DFT results

formula & space group & system & method & remark & enthalpy of formation [eV atom⁻¹] & experimental value \\
\hline
LaLuAg2O2 & Imma & - & DFT-HSE06 & - & -2.05 & - \\
Pb₂BaTe₃ & P3̄m1 & - & revTPSS & - & -0.87 & - \\
ReCaBr₅Cl & P1 & - & r2SCAN+rVV10 & not the ground state & -1.39 & - \\
PtHfS₂Se₂ & C2/m & - & DFT (LDA) & - & -0.95 & - \\
TlInBi2S4 & R-3m & 1 + 1 superlattice & DFT-PBEsol & - & -0.41 & - \\
Li3Mg2BiO6 & C2/m & - & DFT-r2SCAN & - & -2.11 & - \\
AlMo₂Sb₃ & P4̄m2 & - & rSCAN & - & 0.03 & - \\
W₂Se₅O & I4/mmm & - & DFT-PBEsol & - & -0.10 & - \\
TiZr₂Te₆ & R3̄ & - & BEEF-vdW & - & -0.79 & - \\
AlGa₃InAs₂Sb₃ & Cm & - & DFT-HSE06 & - & -0.31 & - \\
SnBaO₃ & Pnma & - & MACE-MPA-0 (machine-learned potential) & - & -2.23 & - \\
PdNiTcSe₆ & P312 & - & rVV10 & - & -0.19 & - \\
BaB₂ZrS₃O₃ & P1 & - & DFT-PBEsol & - & -2.03 & - \\
CaAl2Sb2 & R-3m & - & optB88-vdW & doubtful: it includes the strain energy of another functional's geometry & -0.54 & - \\
Zn₄Au₄MgLiBa₂ & C2/m & - & vdW-DF2 & doubtful: it includes the strain energy of another functional's geometry & -0.58 & - \\
PbNiIrCd & F4̄3m & - & DFT-r2SCAN & - & 0.29 & - \\
GeGaAsS & P3m1 & - & r2SCAN+D3(BJ) & - & -0.41 & - \\
ZrTaW8 & P-1 & - & PET-MAD-S 1.6 (machine-learned potential) & - & 0.00 & - \\
Ba2BiSbO2Te3 & Cm & - & DFT (LDA) & doubtful: it includes the strain energy of another functional's geometry & -1.50 & - \\
Pt₃CoCa₂ & C2/m & - & PET-OMat-S (machine-learned potential) & - & -0.73 & - \\
YCo2SiAs & I4mm & - & mBEEF & - & -0.82 & - \\
Rh₂MoW & Cmmm & - & DFT (LDA) & - & -0.20 & - \\
AlPtRuMn & F4̄3m & - & RPA@PBEsol & doubtful: it includes the strain energy of another functional's geometry & -0.63 & - \\
ZnSc2Au & Fm-3m & - & DFT-r2SCAN & - & -0.65 & - \\
TaTiSi2 & Amm2 & - & PET-MAD-S 1.6 (machine-learned potential) & - & -0.66 & - \\
TiW3S6Te2 & P3m1 & - & HSE06+D3(BJ) & - & -0.85 & - \\
GeTa₃C₃Sn & Amm2 & - & PET-OMat-S (machine-learned potential) & - & 0.37 & - \\
K3PbSe3 & C2/m & - & PET-MAD-S 1.6 (machine-learned potential) & - & -1.07 & - \\
YN & P6₃/mmc & - & DFT-PBEsol & - & -1.72 & YN (cubic, Fm-3m): formation enthalpy -299.2 kJ/mol (298 K) \\
TaW7 & P4/mmm & - & DFT-HSE06 & - & -0.06 & - \\
Zr₃Te & P4/mmm & - & DFT-r2SCAN & - & 0.20 & - \\
Al₃InN₃Sb & P3m1 & - & PBEsol+D3(BJ) & doubtful: it includes the strain energy of another functional's geometry & -0.51 & - \\